Crystal & Symmetry & Functional & Longitudinal speed of sound in a polycrystal [km/s] & Transverse speed of sound in a polycrystal [km/s] & Elastic Debye temperature [K] \\
\hline
TaW2Mo & F-43m, No. 216 & PET-OMat-S (machine-learned potential) & 4.963 & 2.547 & 333.9 \\
TiNb2V & F-43m, No. 216 & SevenNet-0 (machine-learned potential) & 4.859 & 1.439 & 190.7 \\
Al3GaN3P & Pm, No. 6 & SevenNet-l3i5 (machine-learned potential) & 7.899 & 4.222 & 600.8 \\
MgZrPdAg & F-43m & PET-MAD-S 1.6 (machine-learned potential) & 4.155 & 1.882 & 240.7 \\